Relaxed structures from a DFT study of Si on Sb's site at the Al core of the 30° Shockley partial in AlSb (F-43m)

They can include metastable forms and reference structures, such as a clean host or a free molecule. Learned potentials proposed many of the starting structures, and made any amorphous part.

The defect in the dipole's cell (Al288Sb287Si, net moment 1 μB), relaxed in r2SCAN:
576
Lattice="23.3494 -21.4254 1.0394 22.1577 21.4254 -0.9375 0 0 17.4789" pbc="T T T"
Sb 13.612 10.25 -0.399
Al 16.155 11.129 -0.264
Al 31.293 11.135 -0.33
Sb 18.733 6.684 -0.21
Sb 26.321 6.661 -0.174
Al 28.843 7.543 -0.236
Al 21.265 7.561 -0.174
Sb 21.232 10.237 -0.191
Sb 28.792 10.218 -0.241
Al 23.759 11.119 -0.185
Sb 16.183 13.812 -0.24
Al 18.723 14.696 -0.161
Al 26.275 14.684 -0.181
Sb 23.879 3.107 -0.085
Al 18.805 4.012 -0.136
Al 26.402 3.983 -0.111
Sb 23.756 13.796 -0.149
Sb 18.79 17.374 -0.073
Sb 26.298 17.361 -0.1
Al 24.007 0.436 0.048
Al 16.575 0.457 0.05
Al 21.33 18.281 -0.043
Sb 14.119 -0.488 0.137
Al 14.142 -3.171 0.299
Al 29.286 -3.087 0.259
Sb 31.911 -7.558 0.424
Sb 34.456 -3.903 0.42
Al 11.684 -6.87 0.499
Al 34.441 -6.61 0.528
Sb 11.712 -4.239 0.507
Sb 9.135 -7.634 0.641
Al 6.643 -3.153 0.77
Al 37.02 -3.09 0.894
Sb 6.696 -0.459 0.93
Al 4.247 0.485 1.041
Sb 44.899 -0.462 1.159
Al 42.402 0.452 1.217
Sb 37.235 -0.421 1.32
Sb 4.608 3.142 1.317
Al 7.177 4.011 1.393
Sb 7.237 6.691 1.495
Al 37.579 4.097 1.595
Sb 37.62 6.754 1.647
Al 9.789 7.548 1.703
Sb 12.441 3.074 1.827
Sb 35.064 3.295 1.802
Al 30.25 3.94 1.83
Al 32.573 7.61 1.786
Sb 32.567 10.273 1.83
Al 12.343 11.169 1.762
Sb 30.1 6.637 1.931
Sb 14.912 6.683 1.87
Sb 17.431 10.246 1.935
Sb 10.436 -0.671 1.995
Al 14.971 4.005 1.955
Sb 22.531 6.671 2.019
Al 17.451 7.568 1.961
Al 25.056 7.55 2.005
Sb 25.015 10.225 1.996
Al 19.966 11.127 1.992
Al 27.535 11.107 1.95
Sb 19.979 13.805 2.027
Sb 27.522 13.781 1.986
Al 22.508 14.695 2.046
Sb 20.081 3.115 2.072
Sb 27.7 3.122 2.066
Al 22.606 3.997 2.085
Sb 22.56 17.373 2.136
Al 25.084 18.279 2.113
Sb 25.312 -0.453 2.226
Sb 32.75 -0.425 2.171
Al 20.242 0.447 2.248
Al 27.821 0.454 2.177
Sb 17.733 -0.449 2.295
Al 12.821 0.447 2.254
Sb 20.403 -18.295 2.385
Al 22.923 -17.387 2.352
Sb 22.993 -14.712 2.437
Al 25.521 -13.82 2.45
Al 22.993 -6.684 2.45
Sb 22.934 -4.011 2.378
Al 17.879 -3.122 2.405
Al 25.456 -3.121 2.384
Al 35.096 0.741 2.449
Al 17.974 -13.8 2.499
Sb 17.977 -11.131 2.53
Sb 25.548 -11.142 2.482
Al 28.081 -10.254 2.531
Al 20.494 -10.245 2.482
Sb 20.472 -7.572 2.466
Sb 28.077 -7.575 2.503
Al 15.419 -6.708 2.549
Sb 15.378 -4.032 2.499
Sb 30.573 -3.999 2.485
Al 33.1 -3.067 2.547
Al 30.61 -6.679 2.584
Al 10.399 -3.285 2.618
Sb 33.165 -11.18 2.692
Al 12.931 -10.292 2.67
Sb 12.921 -7.628 2.708
Sb 35.714 -7.557 2.742
Al 7.874 -6.76 2.84
Sb 7.885 -4.095 2.903
Al 38.265 -6.709 2.975
Al 8.161 0.456 3
Sb 38.324 -4.028 3.058
Al 40.886 -3.148 3.16
Sb 3.078 -0.462 3.234
Al 0.586 0.458 3.295
Sb 41.15 -0.476 3.384
Al 38.67 0.434 3.452
Sb 8.501 3.082 3.562
Sb 38.806 3.121 3.73
Al 11.079 3.91 3.945
Sb 11.075 6.615 3.918
Al 36.359 7.611 3.853
Al 33.824 4.183 3.994
Sb 33.822 6.821 3.987
Al 13.611 7.552 4.031
Sb 13.612 10.248 3.973
Al 31.308 11.133 4.033
Sb 31.385 3.13 4.146
Al 28.844 7.547 4.11
Sb 28.8 10.225 4.122
Al 16.152 11.135 4.109
Sb 16.173 13.82 4.137
Sb 16.259 3.113 4.181
Al 18.796 4.001 4.238
Al 26.41 3.995 4.234
Sb 18.727 6.676 4.162
Sb 26.324 6.669 4.19
Al 21.26 7.558 4.197
Sb 21.233 10.235 4.179
Al 23.76 11.121 4.184
Sb 23.768 13.8 4.219
Al 18.715 14.697 4.215
Al 26.29 14.692 4.187
Sb 23.891 3.111 4.275
Sb 18.771 17.375 4.311
Sb 26.342 17.373 4.267
Al 21.309 18.279 4.333
Sb 21.541 -0.452 4.421
Sb 29.015 -0.457 4.418
Al 16.41 0.449 4.447
Al 24.046 0.441 4.4
Al 31.499 0.456 4.359
Sb 24.164 -18.289 4.532
Al 26.701 -17.385 4.549
Al 19.155 -17.39 4.586
Sb 26.779 -14.709 4.639
Al 21.733 -13.818 4.631
Sb 24.26 -7.577 4.644
Sb 19.153 -4.017 4.586
Sb 26.733 -4.02 4.593
Al 21.663 -3.122 4.554
Al 29.259 -3.117 4.636
Sb 13.88 -0.47 4.564
Sb 19.214 -14.713 4.668
Al 29.319 -13.824 4.709
Sb 21.75 -11.142 4.664
Sb 29.357 -11.141 4.73
Al 16.717 -10.255 4.727
Al 24.275 -10.252 4.663
Sb 16.697 -7.585 4.718
Al 19.209 -6.69 4.653
Al 26.789 -6.693 4.673
Al 14.099 -3.141 4.673
Sb 14.211 -11.159 4.823
Sb 31.912 -7.56 4.794
Sb 34.472 -3.922 4.79
Al 31.898 -10.255 4.851
Al 11.625 -6.699 4.875
Al 34.447 -6.628 4.896
Sb 11.591 -4 4.891
Sb 9.13 -7.623 5.01
Al 6.709 -3.159 5.135
Al 37.047 -3.123 5.238
Sb 6.974 -0.475 5.241
Al 4.444 0.453 5.373
Al 35.041 0.729 5.386
Sb 37.386 -0.467 5.624
Sb 44.814 -0.463 5.554
Al 42.317 0.454 5.626
Sb 4.637 3.126 5.677
Al 7.195 4.002 5.743
Al 37.608 4.086 5.941
Sb 7.248 6.685 5.852
Sb 37.622 6.745 6.018
Sb 35.098 3.268 6.124
Al 9.795 7.548 6.066
Al 12.344 11.171 6.133
Sb 12.402 3.048 6.22
Sb 14.901 6.665 6.245
Al 32.576 7.625 6.205
Sb 32.564 10.284 6.213
Al 14.949 3.98 6.335
Al 30.142 4.012 6.339
Sb 30.084 6.685 6.31
Al 17.442 7.557 6.332
Sb 17.428 10.238 6.302
Al 27.536 11.099 6.319
Sb 20.091 3.116 6.438
Sb 27.641 3.11 6.445
Sb 22.534 6.67 6.387
Al 25.057 7.55 6.374
Sb 25.015 10.224 6.365
Al 19.965 11.121 6.361
Sb 19.982 13.8 6.393
Sb 27.517 13.772 6.36
Al 22.511 14.693 6.411
Sb 32.898 -0.415 6.507
Al 22.615 3.997 6.451
Sb 22.567 17.372 6.495
Al 25.092 18.283 6.468
Sb 17.764 -0.455 6.596
Sb 25.272 -0.461 6.618
Al 20.265 0.447 6.581
Al 27.771 0.44 6.592
Al 22.908 -17.387 6.727
Sb 20.382 -18.294 6.762
Sb 22.985 -14.712 6.81
Al 25.512 -13.814 6.822
Sb 20.468 -7.574 6.842
Al 22.988 -6.689 6.824
Sb 15.381 -4.038 6.84
Sb 22.926 -4.016 6.755
Al 17.881 -3.126 6.759
Al 25.447 -3.129 6.759
Al 12.668 0.428 6.807
Al 17.975 -13.802 6.868
Sb 17.976 -11.132 6.905
Sb 25.546 -11.138 6.852
Al 28.08 -10.252 6.904
Al 20.492 -10.247 6.855
Sb 28.079 -7.572 6.873
Al 15.425 -6.712 6.904
Sb 30.582 -3.993 6.854
Al 33.118 -3.069 6.908
Al 12.932 -10.294 7.008
Sb 12.924 -7.632 7.003
Al 30.614 -6.676 6.955
Sb 33.166 -11.181 7.06
Sb 35.71 -7.556 7.119
Al 7.869 -6.772 7.219
Al 10.374 -3.282 7.194
Sb 7.864 -4.11 7.311
Al 38.255 -6.692 7.354
Sb 38.299 -4.005 7.455
Al 40.861 -3.132 7.54
Sb 3.12 -0.456 7.526
Al 0.622 0.459 7.609
Al 8.003 0.484 7.556
Sb 10.371 -0.664 7.81
Sb 41.014 -0.45 7.789
Al 38.503 0.494 7.928
Sb 8.463 3.113 7.953
Sb 38.773 3.158 8.128
Al 36.358 7.616 8.226
Al 11.057 3.926 8.326
Sb 11.066 6.626 8.291
Sb 13.611 10.251 8.343
Al 33.846 4.059 8.369
Sb 33.849 6.729 8.354
Al 13.606 7.556 8.402
Al 31.295 11.133 8.411
Sb 16.283 3.115 8.548
Sb 31.374 3.141 8.547
Sb 18.735 6.684 8.531
Al 28.828 7.549 8.51
Sb 21.233 10.236 8.549
Sb 28.791 10.221 8.5
Al 16.154 11.134 8.475
Sb 16.179 13.818 8.499
Al 18.81 4.011 8.605
Al 26.391 3.994 8.633
Sb 26.312 6.666 8.566
Al 21.267 7.56 8.567
Al 23.76 11.118 8.555
Sb 23.757 13.795 8.591
Al 18.721 14.7 8.577
Al 26.277 14.68 8.559
Sb 26.299 17.358 8.64
Al 31.583 0.485 8.668
Sb 23.876 3.105 8.655
Sb 18.785 17.378 8.666
Al 21.325 18.283 8.694
Sb 21.494 -0.452 8.804
Sb 29.085 -0.452 8.763
Al 24.007 0.434 8.789
Al 16.578 0.457 8.791
Sb 24.172 -18.29 8.893
Al 26.71 -17.388 8.905
Al 21.648 -3.123 8.926
Sb 14.121 -0.488 8.877
Al 19.14 -17.39 8.966
Sb 19.207 -14.713 9.042
Sb 26.783 -14.712 8.999
Al 21.728 -13.82 9.003
Sb 21.752 -11.143 9.035
Al 24.276 -10.253 9.035
Sb 24.264 -7.577 9.014
Al 19.195 -6.688 9.025
Al 26.792 -6.69 9.043
Sb 19.134 -4.013 8.959
Sb 26.739 -4.015 8.962
Al 14.143 -3.171 9.039
Al 29.267 -3.117 9.005
Al 29.325 -13.835 9.072
Sb 29.358 -11.15 9.098
Al 16.705 -10.255 9.099
Sb 16.68 -7.582 9.092
Sb 14.189 -11.139 9.194
Al 31.897 -10.258 9.22
Sb 31.908 -7.562 9.167
Al 11.685 -6.871 9.239
Sb 11.713 -4.24 9.247
Sb 34.461 -3.914 9.17
Al 34.44 -6.619 9.27
Sb 9.136 -7.636 9.381
Al 6.644 -3.155 9.51
Al 37.021 -3.063 9.643
Sb 6.696 -0.46 9.669
Al 4.247 0.485 9.779
Sb 44.876 -0.459 9.889
Al 42.372 0.452 9.949
Sb 37.175 -0.4 10.082
Sb 4.608 3.142 10.056
Al 7.177 4.011 10.133
Sb 7.237 6.691 10.235
Al 37.566 4.087 10.354
Sb 37.616 6.746 10.394
Al 9.789 7.548 10.443
Al 12.343 11.173 10.504
Sb 12.443 3.074 10.566
Sb 35.065 3.261 10.559
Sb 14.913 6.683 10.61
Al 32.586 7.61 10.556
Sb 32.568 10.272 10.572
Sb 10.437 -0.671 10.736
Al 14.972 4.005 10.694
Sb 30.094 6.674 10.689
Al 17.451 7.569 10.7
Sb 17.43 10.248 10.673
Sb 25.016 10.225 10.738
Al 19.966 11.129 10.73
Al 27.537 11.102 10.699
Sb 27.523 13.777 10.727
Sb 20.086 3.115 10.815
Sb 27.657 3.107 10.824
Al 22.612 3.996 10.834
Al 30.164 3.999 10.783
Sb 22.532 6.669 10.762
Al 25.056 7.55 10.757
Sb 19.977 13.808 10.765
Al 22.507 14.696 10.785
Sb 32.733 -0.451 10.891
Al 27.816 0.437 10.948
Sb 22.557 17.374 10.873
Al 25.082 18.279 10.85
Sb 25.305 -0.458 10.972
Sb 17.737 -0.449 11.036
Al 12.822 0.446 10.994
Al 20.247 0.447 10.992
Sb 20.389 -18.296 11.127
Al 22.913 -17.391 11.091
Sb 22.93 -4.014 11.119
Al 17.88 -3.122 11.146
Al 25.452 -3.127 11.128
Sb 22.987 -14.715 11.177
Al 17.968 -13.803 11.242
Al 25.516 -13.824 11.189
Sb 25.544 -11.146 11.222
Al 20.492 -10.247 11.223
Sb 20.47 -7.574 11.206
Sb 28.07 -7.583 11.243
Al 22.99 -6.686 11.191
Sb 15.379 -4.032 11.239
Sb 30.561 -4.011 11.23
Sb 17.975 -11.133 11.271
Al 28.077 -10.26 11.271
Al 15.42 -6.708 11.289
Al 30.602 -6.687 11.326
Al 33.084 -3.074 11.284
Sb 33.165 -11.179 11.432
Al 12.933 -10.292 11.414
Sb 12.921 -7.628 11.449
Al 10.4 -3.287 11.358
Al 35.048 0.724 11.365
Sb 35.713 -7.553 11.487
Al 7.875 -6.763 11.581
Sb 7.886 -4.097 11.643
Al 38.262 -6.699 11.715
Al 8.161 0.456 11.739
Sb 38.32 -4.019 11.801
Al 40.883 -3.141 11.9
Sb 3.072 -0.462 11.968
Al 0.577 0.458 12.025
Sb 41.141 -0.471 12.123
Al 38.646 0.411 12.216
Sb 8.502 3.082 12.301
Sb 38.789 3.108 12.488
Al 36.356 7.609 12.601
Al 11.079 3.911 12.683
Sb 11.075 6.616 12.657
Sb 33.824 6.809 12.748
Sb 13.612 10.25 12.714
Al 33.859 4.166 12.769
Al 13.61 7.554 12.771
Al 16.152 11.136 12.847
Al 31.31 11.128 12.782
Sb 16.259 3.113 12.92
Sb 18.727 6.676 12.901
Sb 26.328 6.665 12.938
Al 28.85 7.542 12.898
Al 21.26 7.559 12.938
Sb 21.232 10.236 12.917
Sb 28.802 10.221 12.873
Al 23.76 11.122 12.925
Sb 16.173 13.821 12.874
Al 26.289 14.693 12.927
Sb 23.895 3.11 13.028
Sb 31.415 3.118 12.969
Al 18.796 4.001 12.978
Al 26.416 3.991 13.021
Sb 23.766 13.801 12.958
Al 18.714 14.699 12.953
Sb 18.77 17.377 13.048
Sb 26.34 17.374 13.005
Al 31.53 0.43 13.109
Al 21.308 18.28 13.071
Sb 21.548 -0.451 13.166
Sb 29.03 -0.454 13.177
Al 16.411 0.449 13.187
Al 24.056 0.441 13.155
Sb 24.16 -18.29 13.269
Al 19.133 -17.395 13.331
Al 26.699 -17.385 13.287
Sb 19.154 -4.017 13.327
Sb 26.732 -4.02 13.335
Al 21.665 -3.122 13.297
Sb 13.88 -0.47 13.303
Sb 19.21 -14.717 13.409
Sb 26.779 -14.709 13.378
Al 21.728 -13.821 13.371
Al 29.319 -13.823 13.449
Sb 21.749 -11.144 13.405
Al 24.273 -10.254 13.403
Sb 24.259 -7.578 13.385
Al 19.209 -6.689 13.393
Al 26.787 -6.693 13.414
Al 14.099 -3.141 13.413
Al 29.256 -3.114 13.38
Sb 29.358 -11.14 13.47
Al 16.717 -10.255 13.468
Sb 16.698 -7.585 13.458
Sb 31.915 -7.555 13.535
Sb 34.475 -3.896 13.533
Sb 14.212 -11.16 13.566
Al 31.899 -10.25 13.591
Al 11.625 -6.7 13.616
Al 34.446 -6.604 13.635
Sb 11.591 -4.001 13.63
Sb 9.131 -7.626 13.751
Al 6.708 -3.159 13.873
Al 37.06 -3.094 13.988
Sb 6.971 -0.474 13.978
Al 35.097 0.736 13.986
Al 4.44 0.454 14.108
Sb 44.819 -0.462 14.29
Sb 37.42 -0.465 14.425
Al 42.324 0.454 14.36
Sb 4.637 3.127 14.414
Al 7.194 4.003 14.482
Sb 7.248 6.686 14.591
Al 37.574 4.085 14.692
Sb 37.624 6.745 14.762
Al 9.795 7.549 14.805
Sb 35.09 3.239 14.917
Al 12.343 11.177 14.872
Sb 12.401 3.047 14.959
Sb 14.9 6.664 14.984
Al 32.571 7.611 14.968
Sb 17.428 10.238 15.04
Sb 32.566 10.274 14.958
Al 14.948 3.98 15.073
Sb 30.099 6.629 15.067
Sb 22.534 6.671 15.128
Al 25.059 7.548 15.121
Al 17.441 7.557 15.07
Sb 25.015 10.223 15.105
Al 19.964 11.122 15.099
Al 27.534 11.103 15.064
Sb 19.981 13.801 15.131
Sb 27.516 13.775 15.1
Sb 20.087 3.116 15.179
Sb 27.697 3.117 15.204
Al 22.611 3.997 15.197
Al 22.511 14.695 15.15
Sb 22.567 17.373 15.233
Al 25.091 18.284 15.206
Sb 17.764 -0.455 15.336
Sb 32.962 -0.357 15.268
Al 20.264 0.447 15.321
Al 30.256 3.933 15.267
Sb 25.296 -0.456 15.369
Al 27.802 0.451 15.362
Sb 20.382 -18.293 15.498
Al 22.907 -17.387 15.464
Sb 22.986 -14.71 15.548
Sb 22.931 -4.013 15.496
Al 17.881 -3.127 15.499
Al 25.452 -3.124 15.503
Al 12.666 0.428 15.545
Al 17.973 -13.801 15.608
Al 25.513 -13.812 15.561
Sb 17.977 -11.131 15.646
Sb 25.548 -11.135 15.591
Al 20.493 -10.245 15.596
Al 28.082 -10.247 15.643
Sb 20.47 -7.572 15.582
Sb 28.083 -7.567 15.613
Al 15.425 -6.712 15.644
Al 22.99 -6.685 15.565
Sb 15.381 -4.039 15.58
Sb 30.592 -3.982 15.591
Al 33.113 -3.009 15.637
Al 12.93 -10.296 15.75
Sb 12.924 -7.633 15.744
Al 30.618 -6.664 15.692
Sb 33.167 -11.179 15.799
Sb 35.709 -7.549 15.856
Al 10.373 -3.282 15.932
Al 7.868 -6.771 15.958
Sb 7.863 -4.109 16.049
Al 38.258 -6.698 16.095
Sb 38.307 -4.015 16.192
Al 40.867 -3.133 16.282
Sb 3.122 -0.455 16.265
Al 0.625 0.46 16.347
Al 8.001 0.484 16.294
Sb 10.369 -0.663 16.548
Sb 41.065 -0.456 16.544
Al 38.569 0.492 16.648
Sb 8.462 3.113 16.692
Sb 38.787 3.16 16.859
Sb 11.065 6.626 17.03
Al 36.34 7.604 16.96
Al 11.056 3.926 17.065
Al 33.671 3.985 17.093
Sb 33.849 6.679 17.101
Al 13.605 7.555 17.14
Sb 16.279 3.114 17.287
Si 31.401 3.141 17.292
Al 31.633 0.707 17.371
Sb 21.494 -0.452 17.543
Sb 29.171 -0.42 17.518
Sb 24.174 -18.289 17.629
Al 26.711 -17.387 17.643
Al 19.148 -17.386 17.705
Sb 26.784 -14.711 17.738
Al 21.733 -13.816 17.742
Sb 19.134 -4.014 17.698
Sb 26.757 -4 17.701
Al 21.648 -3.122 17.666
Sb 19.214 -14.71 17.78
Al 29.326 -13.833 17.811
Sb 21.757 -11.139 17.774
Sb 29.36 -11.147 17.837
Al 16.701 -10.258 17.837
Al 24.281 -10.246 17.774
Sb 16.679 -7.584 17.831
Sb 24.272 -7.57 17.754
Al 19.194 -6.688 17.764
Al 26.8 -6.677 17.781
Sb 14.186 -11.148 17.934
Al 31.899 -10.254 17.959
